Computed values

an O vacancy in amorphous Ga-Zn oxide (Ga:Zn = 2:1)
functional: HSE06 (relaxed in HSE06)
remark: a learned potential made the glass; not checked against measurements; in r2SCAN it would probably ionise first at most sites; a larger cell would probably lower r2SCAN's barrier at some sites
standard deviation over sites of the lowest single-hop barrier (charge 0, the vacancy moves): 0.59 eV

O vacancy in amorphous Ga–Zn–O with a cation ratio Ga:Zn of 5:1
functional: r2SCAN meta-GGA
remark: a learned potential made the glass; not checked against measurements
standard deviation over sites of the lowest single-hop barrier (charge +2, the vacancy moves): 0.41 eV

V_O filled by one H in amorphous In-Ga-O, In:Ga = 2:1
functional: r2SCAN meta-GGA
remark: a learned potential made the glass; not checked against measurements; in r2SCAN it would probably ionise first at some sites
standard deviation over sites of the lowest single-hop barrier (charge +1, H moves among the metals): 0.67 eV
standard deviation over sites of the lowest single-hop barrier (charge +1, from H on metal to a hydroxyl): 0.33 eV

interstitial H in amorphous InGaZnO4 of low density (5.53 g/cm³)
functional: DD-PBE0
remark: a learned potential made the glass; not checked against measurements
standard deviation over sites of the lowest single-hop barrier (charge +1, the proton moves to another O): 0.30 eV

hydrogen interstitial (H_i) in a-In-Ga-Zn-O with In:Ga:Zn = 2:1:1
functional: HISS
remark: a learned potential made the glass; not checked against measurements; only 8 of 32 sites gave a value; in r2SCAN it would probably ionise first at some sites; a larger cell would probably lower r2SCAN's barrier at most sites
standard deviation over sites of the lowest single-hop barrier (charge -1, from H on metal to a hydroxyl): 0.36 eV

two H at a single O vacancy site in amorphous In Ga oxide with In and Ga in the atomic ratio 3:1
functional: DD-PBE0
remark: a learned potential made the glass; not checked against measurements; only 4 of 8 sites gave a value; a larger cell would probably lower r2SCAN's barrier at most sites
standard deviation over sites of the lowest single-hop barrier (charge 0, from two H on metals to H2): 0.12 eV

H interstitial in amorphous In-Ga-O (In:Ga = 1:2)
functional: HSE06 (relaxed in HSE06)
remark: a learned potential made the glass; not checked against measurements; in r2SCAN it would probably ionise first at some sites; a larger cell would probably lower r2SCAN's barrier at most sites
standard deviation over sites of the lowest single-hop barrier (charge -1, from H on metal to a hydroxyl): 0.48 eV

interstitial H in amorphous In-Ga-Zn oxide (In:Ga:Zn = 5:1:6)
functional: DD-PBE0
remark: a learned potential made the glass; not checked against measurements
standard deviation over sites of the lowest single-hop barrier (charge +1, the proton moves to another O): 0.27 eV

hydrogen interstitial (H_i) in a-In-Ga-Zn-O with In:Ga:Zn = 1:1:4
functional: HSE06 (relaxed in HSE06)
remark: a learned potential made the glass; not checked against measurements; only 11 of 24 sites gave a value; in r2SCAN it would probably ionise first at some sites; a larger cell would probably lower r2SCAN's barrier at most sites
standard deviation over sites of the lowest single-hop barrier (charge -1, from H on metal to a hydroxyl): 0.23 eV